ordered ZnS0.5Se0.5 (P-4m2); r2SCAN; ΔE (vs. P3m1 phase): -5.77 meV/atom